Compound; Space group; System; Method; Remark; E_form [eV per atom]
Mg2AgAl; P63/mmc; -; MS-PBEl; -; -0.13
Cu2HgSnSe2Te2; P1; P1 order with 50% unlike pairs; PET-OMAD-S (machine-learned potential); -; -0.14
Ba7Y3O2; Cmmm; -; SevenNet-l3i5 (machine-learned potential); -; -0.64
Ti3Ni3GeSi2; Imm2; -; WC; doubtful: it includes the strain energy of another functional's geometry; -0.78
GdGa2Sb; P4/mmm; -; GGA-PBEsol; -; -0.58
Ti3MoRu2; P4/mmm; -; r2SCAN meta-GGA; -; -0.58
ScHfZr6; P-6m2; -; DFT-LDA; doubtful: it includes the strain energy of another functional's geometry; 0.02
MoSn3S6Se2; C2/m; -; GGA-PBEsol; -; -0.38
ordered Hg0.5Zn0.5Se; P63mc; -; DFT-LDA; -; -0.41
SrSnSe2; P4/mmm; -; RPA@r2SCAN; -; -1.38
CsAcS2; P63/mmc; -; GGA-PBEsol; -; -1.90
Pt5Ni; P4/mmm; spins ferromagnetic; r2SCAN meta-GGA; doubtful; -0.06
Rb2MgCl2Br2; I4/mmm; -; DFT-LDA; -; -2.17
As2TeSeBr2; P1; -; DFT-LDA; doubtful: it includes the strain energy of another functional's geometry; -0.27
Li2HgBr4; Ama2; -; r2SCAN meta-GGA; -; -1.31
Th2NiSnN2As2; P-4m2; -; MACE-MPA-0 (machine-learned potential); -; -0.97